First-principles data

HSE06 hybrid DFT gives a vacant N site near the interface of Si₃N₄ on both polar faces of Al₀.₂₅Ga₀.₇₅N (5.8 Å into the Al0.25Ga0.75N from interface 2, the N face, (000-1), of Al0.25Ga0.75N against Si3N4, at a site bonded to 2 Al + 2 Ga) (remark: one site in one model; this method missed its lab check) a vertical level above valence band of Al0.25Ga0.75N (charge +3 to +2) of 1.90 eV, a relaxation energy after the vertical transition (charge +3 to +2) of 1.03 eV and a mass-weighted displacement ΔQ between the charge states (+3/+2) of 3.6 amu^½ Å.